Calculated properties

Crystal & Case & Theory & Remark & Result \\
\hline
a-InZnO (In:Zn = 1:5) & O atom (bonded to 1 In and 3 Zn; 2.61 Å from the defect) at an O vacancy holding two H (charge +2; as one H on metal and a hydroxyl; the missing O was bonded to 1 In and 3 Zn; nearest metals Zn at 1.9 Å, Zn at 2.2 Å, In at 2.3 Å, Zn at 2.8 Å and Zn at 3.1 Å) & HSE06 on r2SCAN geometries & such values missed their lab check; a learned potential made the glass; the sign means little, as η is near 1 & ¹⁷O quadrupolar coupling constant C_Q 1.38 MHz \\
a-In–Ga–Zn–O with cation ratio In:Ga:Zn = 2:1:1 & O atom (bonded to 1 In, 1 Ga and 1 Zn; 1.55 Å from the defect) at interstitial H (charge +1; as a hydroxyl; nearest metals Ga at 2.3 Å, Zn at 2.5 Å, In at 2.7 Å, Ga at 2.7 Å and Zn at 2.8 Å) & r2SCAN meta-GGA & such values missed their lab check; a learned potential made the glass; the sign means little, as η is near 1 & ¹⁷O quadrupolar coupling constant C_Q -2.32 MHz; electric field gradient asymmetry parameter 0.93 \\
a-InGaZnO$_4$ model prepared by cooling at 3 K/ps & O atom (bonded to 2 In and 2 Zn; 3.58 Å from the defect) at interstitial H (charge +1; as a hydroxyl; nearest metals In at 2.5 Å, In at 2.7 Å, In at 2.7 Å, Zn at 2.7 Å and Ga at 2.7 Å) & r2SCAN meta-GGA & such values missed their lab check; a learned potential made the glass; the sign means little, as η is near 1 & ¹⁷O quadrupolar coupling constant C_Q 1.87 MHz; electric field gradient asymmetry parameter 0.97 \\
non-crystalline Ga$_2$O$_3$ & O atom (bonded to 3 Ga; 2.43 Å from the defect) at interstitial H (charge -1; as H on metal; nearest metals Ga at 1.5 Å, Ga at 1.9 Å, Ga at 2.9 Å, Ga at 3.2 Å and Ga at 3.3 Å) & LAK on r2SCAN geometries & such values missed their lab check; a learned potential made the glass; usually not the lowest form at this charge & ¹⁷O quadrupolar coupling constant C_Q 3.52 MHz \\
a-InZnO (In:Zn = 1:1) & O atom (bonded to 4 In; 3.70 Å from the defect) at interstitial H (charge +1; as a hydroxyl; nearest metals Zn at 2.4 Å, Zn at 2.6 Å, In at 2.6 Å, In at 2.8 Å and In at 3.0 Å) & r2SCAN meta-GGA & such values missed their lab check; a learned potential made the glass & ¹⁷O quadrupolar coupling constant C_Q 1.97 MHz; electric field gradient asymmetry parameter 0.86 \\
a-In–Ga–Zn–O with cation ratio In:Ga:Zn = 3:2:1 & O atom (bonded to 2 In, 1 Ga and 1 Zn; to 1 In, 1 Ga and 1 Zn without the defect; 3.67 Å from the defect) at interstitial H (charge -1; as a hydroxyl; nearest metals Ga at 2.4 Å, In at 2.8 Å, In at 2.9 Å, In at 3.1 Å and Ga at 3.1 Å) & r2SCAN meta-GGA & such values missed their lab check; a learned potential made the glass; metals trap two of the electrons, and in HSE06 such forms are almost never as stable as charge +1; includes a lasting rearrangement of the glass & ¹⁷O quadrupolar coupling constant C_Q 2.46 MHz; electric field gradient asymmetry parameter 0.46 \\
a-InZnO (In:Zn = 1:3) & O atom (bonded to 1 In and 3 Zn; 2.47 Å from the defect) at an O vacancy (charge +2; the missing O was bonded to 1 In and 3 Zn; nearest metals Zn at 2.1 Å, In at 2.2 Å, Zn at 2.3 Å, Zn at 2.4 Å and In at 3.4 Å) & r2SCAN meta-GGA & such values missed their lab check; a learned potential made the glass; includes a lasting rearrangement of the glass & ¹⁷O quadrupolar coupling constant C_Q 5.64 MHz; electric field gradient asymmetry parameter 0.19 \\
a-InZnO (In:Zn = 2:1) & O atom (bonded to 2 In and 2 Zn at 1.97 to 2.19 Å), no defects, quench #2 & r2SCAN with semicore states & such values missed their lab check; a learned potential made the glass & ¹⁷O quadrupolar coupling constant C_Q 3.31 MHz \\
a-In–Ga–Zn–O with cation ratio In:Ga:Zn = 10:1:1 & O atom (bonded to 2 In and 2 Zn at 1.92 to 2.43 Å), no defects, quench #2 & HSE06 on r2SCAN geometries & such values missed their lab check; a learned potential made the glass & ¹⁷O quadrupolar coupling constant C_Q 3.20 MHz \\
a-InGaO (In:Ga = 2:1) & O atom (bonded to 2 In and 2 Ga at 2.00 to 2.19 Å), no defects, quench #2 & LAK on r2SCAN geometries & such values missed their lab check; a learned potential made the glass & ¹⁷O quadrupolar coupling constant C_Q -2.38 MHz \\
amorphous In-Ga-Zn oxide (In:Ga:Zn = 1:3:6) & O atom (bonded to 3 Ga; 3.43 Å from the defect) at interstitial H (charge -1; as a hydroxyl; nearest metals Zn at 2.5 Å, Ga at 2.5 Å, In at 2.6 Å, Zn at 2.6 Å and Zn at 2.9 Å) & HSE06 on r2SCAN geometries & such values missed their lab check; a learned potential made the glass; metals trap two of the electrons, and in HSE06 such forms are almost never as stable as charge +1; includes a lasting rearrangement of the glass & ¹⁷O quadrupolar coupling constant C_Q 5.81 MHz \\
a-In–Ga–Zn–O with cation ratio In:Ga:Zn = 4:1:1 & O atom (bonded to 1 In, 2 Ga and 1 Zn; 2.83 Å from the defect) at an O vacancy (charge 0; the missing O was bonded to 1 In, 1 Ga and 2 Zn; nearest metals Ga at 1.6 Å, In at 1.7 Å, Zn at 2.4 Å, Zn at 2.5 Å and Zn at 3.5 Å) & r2SCAN meta-GGA & such values missed their lab check; a learned potential made the glass & ¹⁷O quadrupolar coupling constant C_Q 3.06 MHz; electric field gradient asymmetry parameter 0.85 \\
a-In–Ga–Zn–O with cation ratio In:Ga:Zn = 1:4:1 & O atom (bonded to 1 In, 1 Ga and 2 Zn; 3.66 Å from the defect) at interstitial H (charge -1; as H on metal; nearest metals Ga at 1.5 Å, Zn at 1.7 Å, Ga at 2.9 Å, Ga at 3.3 Å and Ga at 3.4 Å) & LAK on r2SCAN geometries & such values missed their lab check; a learned potential made the glass; usually not the lowest form at this charge & ¹⁷O quadrupolar coupling constant C_Q -2.88 MHz \\
a-In–Ga–Zn–O with cation ratio In:Ga:Zn = 3:1:2 & O atom (bonded to 2 In and 2 Ga; 3.81 Å from the defect) at an O vacancy holding one H (charge +1; as H on metal; the missing O was bonded to 4 In; nearest metals In at 2.1 Å, In at 2.3 Å, In at 2.3 Å, In at 2.5 Å and Ga at 3.5 Å) & LAK on r2SCAN geometries & such values missed their lab check; a learned potential made the glass & ¹⁷O quadrupolar coupling constant C_Q 3.54 MHz \\
a-In–Ga–Zn–O with cation ratio In:Ga:Zn = 2:2:1 & O atom (bonded to 3 In and 1 Ga; 3.73 Å from the defect) at interstitial H (charge -1; as H on metal; nearest metals In at 1.9 Å, In at 2.0 Å, Ga at 2.8 Å, Ga at 3.0 Å and In at 3.3 Å) & r2SCAN meta-GGA & such values missed their lab check; a learned potential made the glass; usually not the lowest form at this charge & ¹⁷O quadrupolar coupling constant C_Q 3.79 MHz; electric field gradient asymmetry parameter 0.09 \\
non-crystalline In$_2$O$_3$ & O atom (bonded to 4 In; 3.26 Å from the defect) (the lower in coupling of 2 such) at an O vacancy (charge +2; the missing O was bonded to 4 In; nearest metals In at 2.2 Å, In at 2.5 Å, In at 2.9 Å, In at 3.0 Å and In at 3.6 Å) & r2SCAN meta-GGA & such values missed their lab check; a learned potential made the glass & ¹⁷O quadrupolar coupling constant C_Q -2.95 MHz; electric field gradient asymmetry parameter 0.20 \\